First-principles data

r²SCAN+D4 run on AsSb3P2 (No. 8) (remark: doubtful: it includes the strain energy of another functional's geometry) finished: AsP5–AsSb5 mixing energy (Cm endmembers as reference) = 36.05 meV atom⁻¹